DFT results

compound & symmetry & functional & remark & formation energy per atom [eV atom⁻¹] & experimental value \\
\hline
trigonal AsBNP & P3m1, trigonal & revPBE+D3(BJ) & - & 0.31 & - \\
trigonal intermetallic NiAuSn2 & P-3m1, trigonal & PBEsol & - & -0.18 & - \\
trigonal Cd3SSeTe & P3m1, trigonal & PBEsol & - & -0.50 & - \\
trigonal Nb3WS7Se & P3m1, trigonal & PBE & doubtful: it includes the strain energy of another functional's geometry & -1.00 & - \\
trigonal MgZn2Se3 (magnesium zinc selenide) & P3m1, trigonal & PBEsol & - & -0.84 & - \\
monoclinic Al5InN6 (aluminum indium nitride) & C2/m, monoclinic & PW91 & doubtful: it includes the strain energy of another functional's geometry & -0.89 & - \\
KAu3S2 & C2/m & PBE & - & -0.32 & - \\
orthorhombic TiO2 (titanium oxide) & Pnma, orthorhombic & LDA & doubtful: it includes the strain energy of another functional's geometry & -3.32 & TiO2 (rutile, P42/mnm): formation enthalpy -945 kJ/mol (298.15 K) \\
stishovite (SiO2) & P42/mnm & revPBE & - & -2.41 & formation enthalpy -874.4 kJ/mol (stishovite, 298 K) \\
rhombohedral HfTiC (hafnium titanium carbide) & R3m, rhombohedral & SCAN & doubtful: it includes the strain energy of another functional's geometry & -0.75 & - \\
tetragonal BiTaO4 (bismuth tantalum oxide) & I41/a, tetragonal & PW91 & - & -2.26 & - \\
rhombohedral Zr4Pt3NiGe4 (zirconium platinum nickel germanide) & R3m, rhombohedral & PBEsol & - & -0.97 & - \\